crystal & symmetry & case & method & remark & result \\
\hline
Ta & Fm-3m & - & MS2 & - & density of states N(E) averaged over approximately E_F ± 0.2 eV 1.178 states/eV per atom; ⟨v_F⟩ 5.795 10⁵ m/s; energy relative to the body-centred cubic (bcc) structure 267.9 meV/atom \\
K₂PbCuCl₆ & Fm3̄m & at a pressure of 1 GPa & PBEsol & doubtful & density of states N(E) averaged over approximately E_F ± 0.2 eV 0.158 states/eV per atom \\
PbFeCO2 & P4/mmm & - & rev-vdW-DF2 & - & density of states N(E) averaged over approximately E_F ± 0.2 eV 0.424 states/eV per atom; spin polarization P close to the Fermi level -35.18 %; largest atomic spin magnetic moment 1.948 μ_B \\
ScTaV₂Re₂ & Imm2 & - & PBEsol & - & density of states N(E) averaged over approximately E_F ± 0.2 eV 0.455 states/eV per atom \\
W2AlN3 & Immm & at 8 GPa & LDA & - & density of states N(E) averaged over approximately E_F ± 0.2 eV 0.251 states/eV per atom \\
ordered Zr₀.₂₅Ti₀.₇₅Si₀.₅Ge₀.₅ & Pmm2 & - & SCAN & - & density of states N(E) averaged over approximately E_F ± 0.2 eV 0.442 states/eV per atom \\
YAu₂Cd & Fm3̄m & - & r2SCAN & - & density of states N(E) averaged over approximately E_F ± 0.2 eV 0.500 states/eV per atom; ⟨v_F⟩ 7.766 10⁵ m/s \\
LiB & P63/mmc & +6.75% shear strain between [0001] and [1-100] & PBE & - & density of states N(E) averaged over approximately E_F ± 0.2 eV 0.143 states/eV per atom; strain energy E_s 1.058 meV/atom; τ 0.454 GPa \\
AuCdSb & F4̄3m & - & MS2 & - & density of states N(E) averaged over approximately E_F ± 0.2 eV 0.266 states/eV per atom; ⟨v_F⟩ 9.170 10⁵ m/s \\
CoCuSbP & P3m1 & - & LDA & - & density of states N(E) averaged over approximately E_F ± 0.2 eV 0.514 states/eV per atom; ⟨v_F⟩ 5.183 10⁵ m/s \\
LaAgO₃ & Pm3̄m & - & PBE & doubtful & density of states N(E) averaged over approximately E_F ± 0.2 eV 0.177 states/eV per atom \\
Pt₂CoNi & P2/m & - & PBEsol & - & density of states N(E) averaged over approximately E_F ± 0.2 eV 1.250 states/eV per atom; ⟨v_F⟩ 2.983 10⁵ m/s; spin polarization P close to the Fermi level -67.18 %; largest atomic spin magnetic moment 1.881 μ_B \\
Ru₂Rh & Cmcm & [100] axis strained uniaxially by -2.4% & r2SCAN & - & density of states N(E) averaged over approximately E_F ± 0.2 eV 0.834 states/eV per atom; strain energy E_s 12.79 meV/atom; σ (uniaxial, tension positive) -12.69 GPa \\
CoNiAu₂Sn₄ & C2/m & -1.5% (001) biaxial strain & SCAN & - & density of states N(E) averaged over approximately E_F ± 0.2 eV 0.437 states/eV per atom \\
4H-silver & P6₃/mmc & - & PBE & - & density of states N(E) averaged over approximately E_F ± 0.2 eV 0.272 states/eV per atom; ⟨v_F⟩ 13.60 10⁵ m/s \\
ordered HgS₀.₅Se₀.₅ & R3̄m & - & LDA & - & density of states N(E) averaged over approximately E_F ± 0.2 eV 0.477 states/eV per atom; ⟨v_F⟩ 5.945 10⁵ m/s; arithmetic mean of the Voigt and Reuss shear moduli 25.96 GPa; aggregate Young's modulus Y (VRH) 70.56 GPa; single-crystal elastic constant C11 116.4 GPa; single-crystal elastic constant C12 65.77 GPa \\